Calculated properties

crystal  space group  case  functional  perpendicular strain ε⊥ along the (0001) normal [%]
HfZr2Ti2N5  R3m  +1.6% biaxial strain in the (0001) plane  DFT-PBEsol  -1.280
RuCo3Si8  R-3m  (0001) biaxial strain, ε = +2.4%  DFT-r2SCAN  -2.398
ilmenite (TiFeO3)  -  (0001) biaxial strain, ε = +2%  DFT-PBE  -2.009
BiTaSe4  P-6m2  (0001) biaxial strain, ε = +1.5%  PBE+D3(BJ)  -1.172